Within r2SCAN-D4//ωB97X-D3(BJ), the gas-phase dissociative electron attachment e⁻ + CoCp(CO)(NCMe) → Co(CO)(NCMe) + Cp⁻ (NCMe: acetonitrile) (remark: not checked against measurements; a ground state's spin is unsure) is found to have a thermochemical reaction threshold ΔE(0 K) of 1.26 eV. Within PBE0-D3(BJ)//ωB97X-D3(BJ), the gas-phase ion-pair formation e⁻ + Mn(OH)(Me-amd) → Mn(Me-amd)⁺ + OH⁻ + e⁻ (Me-amd: N,N'-dimethylacetamidinato) (remark: not checked against measurements) is found to have a thermochemical reaction threshold ΔE(0 K) of 8.66 eV. the gas-phase dissociative ionization e⁻ + Sb(SiMe3)Cl2 → SbCl2⁺ + SiMe3 + 2 e⁻ was studied in PBE0-D3(BJ)//ωB97X-D3(BJ) (remark: not checked against measurements), where its thermochemical reaction threshold ΔE(0 K) equals 10.86 eV. the gas-phase dissociative ionization e⁻ + Cr(C6H6)(CO)3 → Cr(CO)3 + C6H6⁺ + 2 e⁻ was studied in B2GP-PLYP-D3(BJ)//ωB97X-D3(BJ) (remark: not checked against measurements; the double hybrid and the other functionals disagree; a ground state's spin is unsure), where its thermochemical reaction threshold ΔE(0 K) equals 13.68 eV. Within CCSD(T)//ωB97X-D3(BJ), the gas-phase dissociative electron attachment e⁻ + InMe3(NHMe2) → InMe3⁻ + HNMe2 (remark: not checked against measurements) is found to have a thermochemical reaction threshold ΔE(0 K) of 0.59 eV. Within B2GP-PLYP-D3(BJ)//ωB97X-D3(BJ), the gas-phase dissociative ionization e⁻ + ScCl2(NMe2) → ScCl(NMe2) + Cl⁺ + 2 e⁻ (remark: not checked against measurements) is found to have a thermochemical reaction threshold ΔE(0 K) of 18.30 eV. the gas-phase dissociative electron attachment e⁻ + Si(OMe)3(dmp) → Si(OMe)2(dmp) + OCH3⁻ (dmp: 3-dimethylaminopropyl) was studied in r2SCAN-D4//ωB97X-D3(BJ) (remark: not checked against measurements), where its thermochemical reaction threshold ΔE(0 K) equals 3.34 eV. the gas-phase dissociative ionization e⁻ + CoCp(CO)(thf) → CoCp(thf) + CO⁺ + 2 e⁻ (thf: tetrahydrofuran) was studied in ωB97M-V//ωB97X-D3(BJ) (remark: not checked against measurements; the double hybrid and the other functionals disagree; a ground state's spin is unsure), where its thermochemical reaction threshold ΔE(0 K) equals 15.41 eV.